Computed values

strontium ruthenium silicide (SrRu2Si2) (Fddd)
functional: r2SCAN
total magnetic moment per atom: 0.00 μB/atom

strontium cobalt oxide (SrCoO2) (Pnma)
functional: r2SCAN+U
formation energy from the elements: -2.16 eV per atom

ordered Hg0.5Zn0.5Te (Pmc21)
functional: PBE
mean atomic volume: 33.0 Å3/atom

zirconium aluminum boride (Zr5Al3B) (P63/mcm), compare: mixture
functional: PBEsol
V_PBEsol: 18.36 Å3/atom
PBEsol formation energy: -0.492 eV per atom

manganese palladium fluoride (MnPdF4) (Cmmm), transition: Curie
functional: r2SCAN linear response
θCW (linear response): -239 K

manganese rhenium chloride (MnReCl6) (R3)
functional: r2SCAN+U
formation energy from the elements: -1.13 eV per atom

C3HS5Cl (P1)
functional: HSE06
calculated smallest valence-to-conduction band separation at the same k-point: 1.91 eV

BaSrPb (F-43m)
functional: r2SCAN
ρ: 5.04 g/cm^3
energy relative to the most stable decomposition products: 70 meV atom⁻¹
cohesive energy Ec: 2.90 eV per atom

calcium rhodium silicide (CaRhSi) (P4/nmm)
functional: r2SCAN
total magnetic moment per atom: 0.00 μB/atom

LaVTeO6 (P-421m)
functional: r2SCAN+rVV10
total magnetic moment per atom: 0.00 μB/atom

RbLuHfO4 (Pmmn)
functional: HSEsol
mean atomic volume: 17.5 Å3/atom

Bi2O3 (P-421c)
functional: PBE
calculated band gap: 1.80 eV
measured: band gap 2.58 eV (β, indirect)